Computed values

We ran HSE on a rhodium interstitial defect (Rh_i) in β-Si3N4 (P63/m, hexagonal) (charge +1, spin 1, about S6 symmetry, nucleus: Rh with 6 N at 2.46 Å and 6 Si at 2.81 Å, part of the defect and with the most spin) (remark: transition-metal guests' couplings missed their lab check; the orbital term is left out, and may be large) and found that its isotropic ¹⁰³Rh hyperfine coupling a is 74.0 MHz and its anisotropic ¹⁰³Rh hyperfine constant b (A∥ = a + 2b) is 8.18 MHz.
We ran DD-PBE0 on HSE06 geometries on rhodium on the gallium site (Rh_Ga) in monoclinic Ga2O3 (charge +1, spin 1/2, on the Ga site with 6 O at a mean 2.00 Å, about Cs symmetry, nucleus: Rh with 6 O at 1.93 to 2.03 Å, part of the defect and with the most spin) (remark: transition-metal guests' couplings missed their lab check; the orbital term is left out, and may be large) and found that its isotropic ¹⁰³Rh hyperfine coupling a is 41.6 MHz and its anisotropic ¹⁰³Rh hyperfine constant b (A∥ = a + 2b) is 22.8 MHz.